Calculations on a lone Mg adatom on stepped Au(111) at the B step (triangular microfacet) with RPBE (remark: the same calculation in r2SCAN+rVV10 missed its lab check on metal adatoms) yield an E$_{ads}$(step foot) relative to the gas-phase atom (negative = exothermic) of -2.244 eV.
Calculations on a single Pd adatom at an A step (with a square microfacet) of Al(111) with r2SCAN+rVV10 (remark: this method missed its lab check on metal adatoms; the adatom is metastable, as it's lower once it enters or rearranges the surface) yield an E$_{ads}$(step foot) relative to the gas-phase atom (negative = exothermic) of -5.600 eV.
With PBEsol, we obtain for a single Mg adatom at a B step (with a triangular microfacet) of Rh(111) (remark: the same calculation in r2SCAN+rVV10 missed its lab check on metal adatoms) an E$_{ads}$(step foot) relative to the gas-phase atom (negative = exothermic) of -3.379 eV.
Calculations on a single Au adatom at an A step (with a square microfacet) of Zr(0001) with RPBE (remark: the same calculation in r2SCAN+rVV10 missed its lab check on metal adatoms; the slab's magnetism may be an artefact) yield an E$_{ads}$(step foot) relative to the gas-phase atom (negative = exothermic) of -4.127 eV.
With RPBE, we obtain for a lone Zr adatom on stepped Cu(111) at the B step (triangular microfacet) (remark: the same calculation in r2SCAN+rVV10 missed its lab check on metal adatoms; the adatom is metastable, as it's lower once it enters or rearranges the surface) an E$_{ads}$(step foot) relative to the gas-phase atom (negative = exothermic) of -4.743 eV.
With PBEsol, we obtain for a single Cu adatom at a B step (with a triangular microfacet) of Ti(0001) (remark: the same calculation in r2SCAN+rVV10 missed its lab check on metal adatoms) an E$_{ads}$(step foot) relative to the gas-phase atom (negative = exothermic) of -4.225 eV.
Calculations on a lone Ru adatom on stepped Pd(111) at the B step (triangular microfacet) with PBEsol (remark: the same calculation in r2SCAN+rVV10 missed its lab check on metal adatoms; the adatom is metastable, as it's lower once it enters or rearranges the surface; the program warned about an electronic state) yield an E$_{ads}$(step foot) relative to the gas-phase atom (negative = exothermic) of -5.867 eV.
Calculations on a stepped Ir(100) surface with a single In adatom at a close-packed step with PBEsol (remark: the same calculation in r2SCAN+rVV10 missed its lab check on metal adatoms) yield an E$_{ads}$(step foot) relative to the gas-phase atom (negative = exothermic) of -4.797 eV.
Calculations on a lone Mn adatom on stepped Re(0001) at the B step (triangular microfacet) with PBEsol (remark: the same calculation in r2SCAN+rVV10 missed its lab check on metal adatoms) yield an E$_{ads}$(step foot) relative to the gas-phase atom (negative = exothermic) of -4.287 eV.
With r2SCAN+rVV10, we obtain for a single In adatom at a close-packed step of fcc Co(100) (remark: this method missed its lab check on metal adatoms) an E$_{ads}$(step foot) relative to the gas-phase atom (negative = exothermic) of -3.734 eV.
With PBEsol, we obtain for a stepped V(110) surface with a single Ru adatom at a close-packed step (remark: the same calculation in r2SCAN+rVV10 missed its lab check on metal adatoms) an E$_{ads}$(step foot) relative to the gas-phase atom (negative = exothermic) of -8.330 eV.
With PBEsol, we obtain for a single Ir adatom at a close-packed step of Nb(110) (remark: the same calculation in r2SCAN+rVV10 missed its lab check on metal adatoms; the adatom is metastable, as it's lower once it enters or rearranges the surface) an E$_{ads}$(step foot) relative to the gas-phase atom (negative = exothermic) of -9.040 eV.
Calculations on a single Fe adatom at a B step (with a triangular microfacet) of Zn(0001) with r2SCAN+rVV10 (remark: this method missed its lab check on metal adatoms; a lower site may have been missed; the adatom is metastable, as it's lower once it enters or rearranges the surface) yield an E$_{ads}$(step foot) relative to the gas-phase atom (negative = exothermic) of -3.460 eV.
With r2SCAN+rVV10, we obtain for a single adatom of Zn at a step of type A (square microfacet) on Ru(0001) (remark: this method missed its lab check on metal adatoms; the slab's magnetism may be an artefact) an E$_{ads}$(step foot) relative to the gas-phase atom (negative = exothermic) of -2.876 eV.
Calculations on a single adatom of Hf at a step of type A (square microfacet) on Pt(111) with r2SCAN+rVV10 (remark: this method missed its lab check on metal adatoms; the adatom is metastable, as it's lower once it enters or rearranges the surface; the slab's magnetism may be an artefact) yield an E$_{ads}$(step foot) relative to the gas-phase atom (negative = exothermic) of -9.920 eV.